Calculated properties

* F-covered AlN(0001) (3 F per 4 topmost Al), surface Al atom (bonded to 3 N, and to C of the adsorbate; 1.6 Å below the adsorbate-free surface's top heavy atom) beside reacted GaMe3 (split into C2H6Ga (on Al and F) and CH3 (on Al)), θ = 1.00 nm⁻²: PBEsol ΔSCF on r2SCAN+rVV10 geometries (remark: its lab check passed, but had no case like this; the slab has an unscreened polarization field; the slab's own field lowers the top's lines by roughly 0.55 eV against the substrate's; other products may be lower) XPS chemical shift of Al 2p3/2 from the substrate component -0.87 eV
* bare a-Al2O3 surface, surface Al atom (bonded to 5 O; 2.5 Å below the adsorbate-free surface's top heavy atom) beside reacted ZnEt2 (split into C2H5Zn (on O) and C2H5 (on Al)), θ = 0.90 nm⁻²: PBEsol ΔSCF on r2SCAN+rVV10 geometries (remark: its lab check passed, but had no case like this; one small patch, and a learned potential made the glass; other products may be lower) XPS chemical shift of Al 2p3/2 from the substrate component 0.48 eV